Within transition-state theory on r²SCAN+rVV10, bis(ethylcyclopentadienyl)ruthenium adsorbed on a full inhibitor layer of methanesulfonic acid (bound by MeSO3H + NH2* → CH3SO3* + NH3; 3.4 per nm²) on amorphous Si$_3$N$_4$ with surface densities of 4.3 NH$_2$ and 4.3 NH per nm² (supercell area of 1.16 nm²) (remark: not checked against measurements; one patch of a glass that a learned potential made; the slab has a lower form; with estimated vibrations) is found to have an Arrhenius E$_{des}$ for intact molecular desorption at 250 °C of 0.66 eV, a log10 of the frequency factor for molecular desorption in s⁻¹ at 250 °C of 18.2, a log10(k$_{des}$/s⁻¹) for molecular desorption at 150 °C of 10.3, a log10(k$_{des}$/s⁻¹) for molecular desorption at 250 °C of 11.9 and a log10(k$_{des}$/s⁻¹) for molecular desorption at 350 °C of 12.9.
Bis(cyclopentadienyl)cobalt adsorbed on methylated a-SiO$_2$ (SiOCH model) with 2.8 Si-CH$_3$ and 1.4 OH per nm² (supercell area of 1.45 nm²) was studied in transition-state theory on rev-vdW-DF2//r²SCAN+rVV10 (remark: not checked against measurements; one patch of a glass that a learned potential made; the slab may have a lower form), where its Arrhenius E$_{des}$ for intact molecular desorption at 250 °C equals 0.48 eV, its log10(k$_{des}$/s⁻¹) for molecular desorption at 150 °C equals 11.4 and its log10(k$_{des}$/s⁻¹) for molecular desorption at 250 °C equals 12.5.
Within transition-state theory on optB88-vdW//r²SCAN+rVV10, tetrakis(dimethylamido)hafnium adsorbed on a full inhibitor layer of HCOOH (bound by HCOOH → CHO2* + ½ H2; 7.4 per nm²) on bare (110) face of tungsten (supercell area of 1.48 nm²) (remark: not checked against measurements; with estimated vibrations) is found to have an Arrhenius E$_{des}$ for intact molecular desorption at 250 °C of 1.36 eV, a log10(k$_{des}$/s⁻¹) for molecular desorption at 150 °C of 7.4, a log10(k$_{des}$/s⁻¹) for molecular desorption at 250 °C of 10.6 and a log10(k$_{des}$/s⁻¹) for molecular desorption at 350 °C of 12.6.
Within transition-state theory on optB88-vdW//r²SCAN+rVV10, isopropoxodimethylaluminium adsorbed on clean TiN(100) (supercell area of 1.16 nm²) (remark: not checked against measurements) is found to have an Arrhenius E$_{des}$ for intact molecular desorption at 250 °C of 2.56 eV, a log10(k$_{des}$/s⁻¹) for molecular desorption at 150 °C of -10.1, a log10(k$_{des}$/s⁻¹) for molecular desorption at 250 °C of -4.3, a log10(k$_{des}$/s⁻¹) for molecular desorption at 350 °C of -0.3 and a log10(k$_{des}$/s⁻¹) for molecular desorption at 450 °C of 2.5.
Tetrakis(dimethylamido)hafnium adsorbed on a full inhibitor layer of acetic acid (bound by AcOH + OH* → C2H3O2* + H2O; 3.4 per nm²) on W native oxide, modeled as a-WO$_3$ with 4.1 OH/nm² (supercell area of 1.46 nm²) was studied in transition-state theory on optB88-vdW//r²SCAN+rVV10 (remark: not checked against measurements; may be too low, as electrons probably enter the slab's coarsely sampled conduction band; one patch of a glass that a learned potential made; with estimated vibrations), where its Arrhenius E$_{des}$ for intact molecular desorption at 250 °C equals 1.56 eV, its log10(k$_{des}$/s⁻¹) for molecular desorption at 150 °C equals 4.0, its log10(k$_{des}$/s⁻¹) for molecular desorption at 250 °C equals 7.5 and its log10(k$_{des}$/s⁻¹) for molecular desorption at 350 °C equals 10.0.
MoO2Cl2 adsorbed on a full inhibitor layer of aniline (bound by aniline → C6H6N* + ½ H2; 2.6 per nm²), less one molecule per cell, on bare Mo(110) (1.54 nm² cell) was studied in transition-state theory on rev-vdW-DF2//r²SCAN+rVV10 (remark: not checked against measurements; with estimated vibrations), where its Arrhenius E$_{des}$ for intact molecular desorption at 400 °C equals 4.99 eV, its log10(k$_{des}$/s⁻¹) for molecular desorption at 250 °C equals -29.9, its log10(k$_{des}$/s⁻¹) for molecular desorption at 400 °C equals -19.2 and its log10(k$_{des}$/s⁻¹) for molecular desorption at 550 °C equals -12.4.
Tetrakis(dimethylamido)hafnium adsorbed on bare (111) face of platinum (supercell area of 1.07 nm²) was studied in transition-state theory on r²SCAN+rVV10 (remark: its electronic state is in doubt), where its Arrhenius E$_{des}$ for intact molecular desorption at 250 °C equals 4.17 eV, its log10 of the frequency factor for molecular desorption in s⁻¹ at 250 °C equals 23.7, its log10(k$_{des}$/s⁻¹) for molecular desorption at 150 °C equals -26.0, its log10(k$_{des}$/s⁻¹) for molecular desorption at 250 °C equals -16.5, its log10(k$_{des}$/s⁻¹) for molecular desorption at 350 °C equals -10.0 and its log10(k$_{des}$/s⁻¹) for molecular desorption at 450 °C equals -5.4.
Acetic acid adsorbed on amorphous HfO2 with 6.7 OH per nm² (1.19 nm² cell) was studied in transition-state theory on r²SCAN+rVV10 (remark: not checked against measurements; one patch of a glass that a learned potential made), where its Arrhenius E$_{des}$ for intact molecular desorption at 250 °C equals 1.26 eV, its log10 of the frequency factor for molecular desorption in s⁻¹ at 250 °C equals 17.5, its log10(k$_{des}$/s⁻¹) for molecular desorption at 150 °C equals 2.5, its log10(k$_{des}$/s⁻¹) for molecular desorption at 250 °C equals 5.4, its log10(k$_{des}$/s⁻¹) for molecular desorption at 350 °C equals 7.3 and its log10(k$_{des}$/s⁻¹) for molecular desorption at 450 °C equals 8.7.
Hexamethyldisilazane adsorbed on bare (0001) face of ruthenium (supercell area of 1.01 nm²) was studied in transition-state theory on optB88-vdW//r²SCAN+rVV10 (remark: not checked against measurements), where its Arrhenius E$_{des}$ for intact molecular desorption at 250 °C equals 0.86 eV, its log10(k$_{des}$/s⁻¹) for molecular desorption at 150 °C equals 7.3, its log10(k$_{des}$/s⁻¹) for molecular desorption at 250 °C equals 9.3, its log10(k$_{des}$/s⁻¹) for molecular desorption at 350 °C equals 10.6 and its log10(k$_{des}$/s⁻¹) for molecular desorption at 450 °C equals 11.5.
Within transition-state theory on r²SCAN+rVV10, H2 adsorbed on amorphous TiO$_2$ with 4.1 OH per nm², carrying the product of O-H* + MoCl$_5$ → O-MoCl$_4$* + HCl (supercell area of 1.46 nm²) (remark: not checked against measurements; one patch of a glass that a learned potential made) is found to have an Arrhenius E$_{des}$ for intact molecular desorption at 250 °C of 0.02 eV, a log10 of the frequency factor for molecular desorption in s⁻¹ at 250 °C of 13.2, a log10(k$_{des}$/s⁻¹) for molecular desorption at 150 °C of 12.9, a log10(k$_{des}$/s⁻¹) for molecular desorption at 250 °C of 13.0, a log10(k$_{des}$/s⁻¹) for molecular desorption at 350 °C of 13.0 and a log10(k$_{des}$/s⁻¹) for molecular desorption at 450 °C of 13.0.
W(CO)6 adsorbed on a full inhibitor layer of (dimethylamino)trimethylsilane (bound by SiMe3(NMe2) + H* → SiC3H9* + C2H7N; 2.7 per nm²), less one molecule per cell, on non-crystalline Al$_2$O$_3$ with 7.2 surface OH groups per square nanometer (supercell area of 1.11 nm²) was studied in transition-state theory on optB88-vdW//r²SCAN+rVV10 (remark: not checked against measurements; one patch of a glass that a learned potential made; the slab has a lower form; with estimated vibrations), where its Arrhenius E$_{des}$ for intact molecular desorption at 250 °C equals 0.75 eV, its log10(k$_{des}$/s⁻¹) for molecular desorption at 150 °C equals 7.6, its log10(k$_{des}$/s⁻¹) for molecular desorption at 250 °C equals 9.3 and its log10(k$_{des}$/s⁻¹) for molecular desorption at 350 °C equals 10.5.
Within transition-state theory on HSE06-D3(BJ)//r²SCAN+rVV10, GeH4 adsorbed on amorphous Si2N2O with 1.7 NH2, 3.4 OH and 3.4 NH per nm² (1.18 nm² cell) (remark: not checked against measurements; one patch of a glass that a learned potential made; the slab has a lower form) is found to have an Arrhenius E$_{des}$ for intact molecular desorption at 250 °C of 0.24 eV, a log10(k$_{des}$/s⁻¹) for molecular desorption at 150 °C of 11.4, a log10(k$_{des}$/s⁻¹) for molecular desorption at 250 °C of 12.0, a log10(k$_{des}$/s⁻¹) for molecular desorption at 350 °C of 12.3 and a log10(k$_{des}$/s⁻¹) for molecular desorption at 450 °C of 12.5.
MoCl5 adsorbed on a full inhibitor layer of butylphosphonic acid (bound by BuPO3H2 → PC4H10O3* + H*; 3.8 per nm²), less one molecule per cell, on bare TiSi$_2$ (C54) (001) (supercell area of 1.57 nm²) was studied in transition-state theory on optB88-vdW//r²SCAN+rVV10 (remark: not checked against measurements; the adsorbed precursor is ionized, so this holds only at about one per cell; the slab has a lower form; with estimated vibrations), where its Arrhenius E$_{des}$ for intact molecular desorption at 400 °C equals 1.92 eV, its log10(k$_{des}$/s⁻¹) for molecular desorption at 250 °C equals -1.7, its log10(k$_{des}$/s⁻¹) for molecular desorption at 400 °C equals 2.5 and its log10(k$_{des}$/s⁻¹) for molecular desorption at 550 °C equals 5.1.
Bis(2,4-dimethylpentadienyl)ruthenium adsorbed on bare cubic TaN(100), distorted (supercell area of 1.54 nm²) was studied in transition-state theory on optB88-vdW//r²SCAN+rVV10 (remark: not checked against measurements; includes a rearrangement of the surface; its electronic state is in doubt; the adsorbed molecule has a nearly broken bond; the ideal slab's distortion is peculiar to this cell), where its Arrhenius E$_{des}$ for intact molecular desorption at 250 °C equals 4.30 eV, its log10(k$_{des}$/s⁻¹) for molecular desorption at 150 °C equals -31.1, its log10(k$_{des}$/s⁻¹) for molecular desorption at 250 °C equals -21.3, its log10(k$_{des}$/s⁻¹) for molecular desorption at 350 °C equals -14.7 and its log10(k$_{des}$/s⁻¹) for molecular desorption at 450 °C equals -9.9.
Within transition-state theory on rev-vdW-DF2//r²SCAN+rVV10, H2O adsorbed on a full inhibitor layer of aniline (bound by aniline + OH* → C6H6N* + H2O; 3.6 per nm²) on wurtzite CoO(0001) with 5.7 bridging OH per nm² (a model of cobalt's native oxide) (1.40 nm² cell) (remark: r2SCAN+rVV10 missed its lab check on layers' densities and losses; includes a rearrangement of the surface; this method nearly closes the oxide's gap) is found to have an Arrhenius E$_{des}$ for intact molecular desorption at 250 °C of 0.70 eV, a log10(k$_{des}$/s⁻¹) for molecular desorption at 150 °C of 8.7, a log10(k$_{des}$/s⁻¹) for molecular desorption at 250 °C of 10.3, a log10(k$_{des}$/s⁻¹) for molecular desorption at 350 °C of 11.4 and a log10(k$_{des}$/s⁻¹) for molecular desorption at 450 °C of 12.2.
Within transition-state theory on optB88-vdW//r²SCAN+rVV10, tricarbonyl(trimethylenemethane)ruthenium adsorbed on a full inhibitor layer of acetic acid (bound by AcOH + OH* → C2H3O2* + H2O; 3.8 per nm²), less one molecule per cell, on disordered RuO2 layer on Ru(0001), with 3.8 OH per nm² (a model of ruthenium's native oxide) (1.57 nm² cell) (remark: not checked against measurements; its electronic state is in doubt; one patch of a glass that a learned potential made; the reference layer relaxed to a lower form; with estimated vibrations) is found to have an Arrhenius E$_{des}$ for intact molecular desorption at 250 °C of 0.82 eV, a log10(k$_{des}$/s⁻¹) for molecular desorption at 150 °C of 7.7, a log10(k$_{des}$/s⁻¹) for molecular desorption at 250 °C of 9.6 and a log10(k$_{des}$/s⁻¹) for molecular desorption at 350 °C of 10.9.